Calculated properties

planar-constrained hexagonal h-ZnO with 16.7% of the cations replaced by Ca, stress-free, one quasi-random Zn40Ca8O48 cell
functional: DFT-LDA
remark: not checked against measurements
energy difference from the wurtzite phase, E − E_wurtzite: 90.1 meV per formula unit

amorphous-phase Ga2O3, Ga atom (bonded to 4 O; 3.53 Å from the defect) (the higher in shift of 2 such) at an O vacancy (charge +2; the missing O was bonded to 4 Ga; nearest metals Ga at 2.1 Å, Ga at 2.1 Å, Ga at 2.3 Å, Ga at 2.4 Å and Ga at 3.1 Å)
functional: r2SCAN meta-GGA
remark: not checked against measurements; a learned potential made the glass; without the cell's charged background, about 0.2 eV higher per unit of positive charge; with the core hole its sign may differ
initial-state Ga 1s binding energy relative to the average for gallium in the defect-free film: 0.57 eV
initial-state Ga 1s core-level binding energy shift relative to the same atom in the defect-free structure: 0.32 eV